{"formula": "gallium(III) phosphide", "case": "B_Ga", "xc": "HSE", "distance between B and its nearest neighbor P in the 0 charge state [Å]": 2.08, "off-center distance of the B dopant, charge state 0 [Å]": 0.03}
{"formula": "In4AsP3", "sg": "P-43m, no. 215", "case": "B_i, chemically ordered alloy", "xc": "r2SCAN+rVV10", "distance between B and its nearest neighbor P in the +3 charge state [Å]": 1.94, "distance between B and its nearest neighbor P in the +1 charge state [Å]": 1.73, "distance between B and its nearest neighbor P in the 0 charge state [Å]": 1.78}
{"formula": "indium(III) phosphide", "case": "B_In", "xc": "r2SCAN+rVV10", "distance between B and its nearest neighbor P in the 0 charge state [Å]": 2.09, "off-center distance of the B dopant, charge state 0 [Å]": 0.04}